Calculated properties

| compound | symmetry | functional | migration barrier for interstitial H in all three directions, by HSE06 [eV] |
|---|---|---|---|
| orthorhombic MnSnO4 | Cmmm | HSE06 (on a learned potential's structures, which DFT didn't relax again where its forces were small, with any size correction from that potential's own relaxations, and in HSE06's lattice) | 1.67 |